Computed values

1. Sr₂LaTe₃, (11-20)-oriented slab, roughly 9 Å in thickness, a {110} face of the cubic parent, outermost strontium substituted with calcium: DFT (PBEsol) density of states within about 0.2 eV of the Fermi level 0.388 states/eV per atom
2. vanadium(III) oxychloride (VOCl) in Pmmn, nanosheet, 1-layer: r2SCAN+rVV10 ionization energy 5.77 eV
3. SiSSe in C2/m, arsenic at the sulfur position, 25% As doping: r2SCAN+D3(BJ)+SOC net spin moment of the cell 0.997 μB, largest spin moment on one atom 0.366 μB, largest orbital moment on one atom, in size 0.001 μB
4. InAlPSb(001) surface in P2₁/m, 9.7 Å thick film: HSE06 hybrid DFT (remark: doubtful: it includes the strain energy of another functional's geometry) surface energy 0.29 J/m2